Simulation summary

formula	symmetry	case	theory	remark	result	lab value
hexagonal Cr3Mo4	P6/mmm	neutral vacancy on the molybdenum sublattice (V_Mo) (14-fold site), 28-atom cell	HSE06	-	electronic DOS in a window of about ±0.4 eV centered on the Fermi energy 0.632 states/eV per atom	-
hexagonal MoTiW2Te8	P-6m2	-	r2SCAN+rVV10+SOC	-	electronic DOS in a window of about ±0.4 eV centered on the Fermi energy 0.222 states/eV per atom	-
orthorhombic Pt2W	Immm	lead incorporated on the tungsten sublattice (Pb_W), 1 in 9	HSE06	-	electronic DOS in a window of about ±0.4 eV centered on the Fermi energy 0.394 states/eV per atom	-
monoclinic Zn6CaSr5	C2/m	-	WC	-	electronic DOS in a window of about ±0.4 eV centered on the Fermi energy 0.633 states/eV per atom	-
CuAl2-type iron digermanide	-	lithium incorporated on the iron sublattice (Li_Fe), 1 in 8	PBEsol	-	electronic DOS in a window of about ±0.4 eV centered on the Fermi energy 0.548 states/eV per atom; electron spin polarization in an energy window around E_F -20.08 %; total magnetization of the cell 6.046 μ_B; highest spin moment of any atom 1.383 μ_B	-
rhombohedral Mo4Ti	R-3m	-	r2SCAN+SOC	-	electronic DOS in a window of about ±0.4 eV centered on the Fermi energy 0.566 states/eV per atom	-
copper (Cu)	-	substitutional antimony dopant (Sb_Cu), 1 in 27	LDA	doubtful	electronic DOS in a window of about ±0.4 eV centered on the Fermi energy 0.325 states/eV per atom	-
Nb2W5C2N5	P-6m2	P substituting for N (site 3 of 3), 20% P	PBEsol	-	electronic DOS in a window of about ±0.4 eV centered on the Fermi energy 0.321 states/eV per atom	-
tetragonal In4BaGe2	P42/mnm	silicon incorporated on the germanium sublattice (Si_Ge), 1 in 8	HSE06	-	electronic DOS in a window of about ±0.4 eV centered on the Fermi energy 0.417 states/eV per atom	-
BaMn2Al9	P6/mmm	-	HSE06	-	electronic DOS in a window of about ±0.4 eV centered on the Fermi energy 0.247 states/eV per atom; electron spin polarization in an energy window around E_F -46.44 %; highest spin moment of any atom 2.656 μ_B	-
tetragonal Sn3AuPt4La2	P-4m2	neutral vacancy on the platinum sublattice (V_Pt) (site 3 of 3), 30-atom cell	r²SCAN	-	electronic DOS in a window of about ±0.4 eV centered on the Fermi energy 0.577 states/eV per atom	-
Sc3Ti5N8	R-3m	-	LDA	-	electronic DOS in a window of about ±0.4 eV centered on the Fermi energy 0.355 states/eV per atom	-
WPt5	R32	neutral Pt vacancy (next to 10 Pt and 2 W), 24-atom cell	SOGGA	-	electronic DOS in a window of about ±0.4 eV centered on the Fermi energy 0.828 states/eV per atom	-
cubic triiron aluminide (Fe3Al)	Fm-3m	-	HSE12s	-	electronic DOS in a window of about ±0.4 eV centered on the Fermi energy 0.358 states/eV per atom; electron spin polarization in an energy window around E_F -42.75 %; highest spin moment of any atom 3.311 μ_B	ordered moment 1.46 μB (D03, for Fe, Fe1 site)
orthorhombic Cu3Sr2O5	Cmmm	indium incorporated on the copper sublattice (In_Cu) (site 1 of 2), 1 in 12	r2SCAN+D4	-	electronic DOS in a window of about ±0.4 eV centered on the Fermi energy 0.202 states/eV per atom	-
rhombohedral In3Se4	R-3m	calcium incorporated on the indium sublattice (Ca_In) (3-fold site), 1 in 12	HSE06+D3(BJ)	doubtful	electronic DOS in a window of about ±0.4 eV centered on the Fermi energy 0.149 states/eV per atom	-
tetragonal Cu5AgP	P4/mmm	neutral silver antisite on the copper site (Ag_Cu) (12-fold site), 28-atom cell	r²SCAN	-	electronic DOS in a window of about ±0.4 eV centered on the Fermi energy 0.319 states/eV per atom	-
cubic TaZrK2O6	Fm-3m	tin incorporated on the zirconium sublattice (Sn_Zr), 1 in 4	r2SCAN+SOC	-	electronic DOS in a window of about ±0.4 eV centered on the Fermi energy 0.484 states/eV per atom	-
Ru2Si	Pnma	Ni substituting for Si, 1 in 8	optB88-vdW	-	electronic DOS in a window of about ±0.4 eV centered on the Fermi energy 0.899 states/eV per atom	-
monoclinic InCu4	C2/c	tin incorporated on the indium sublattice (Sn_In), 1 in 6	PBEsol	-	electronic DOS in a window of about ±0.4 eV centered on the Fermi energy 0.296 states/eV per atom	-
tetragonal Hf2GeAs3	P-4m2	neutral germanium antisite on the arsenic site (Ge_As) (8-fold site), 24-atom cell	r²SCAN	-	electronic DOS in a window of about ±0.4 eV centered on the Fermi energy 0.292 states/eV per atom	-
hexagonal Pd16Te15Cl	P-6m2	-	PBEsol	-	electronic DOS in a window of about ±0.4 eV centered on the Fermi energy 0.524 states/eV per atom	-
monoclinic Pt4Hf3Si4	C2/m	-	mBEEF	-	electronic DOS in a window of about ±0.4 eV centered on the Fermi energy 0.274 states/eV per atom	-
tetragonal ordered W0.625Mo0.375	P4/mmm	neutral vacancy on the tungsten sublattice (V_W) (site 2 of 3), 32-atom cell	optB88-vdW	-	electronic DOS in a window of about ±0.4 eV centered on the Fermi energy 0.612 states/eV per atom	-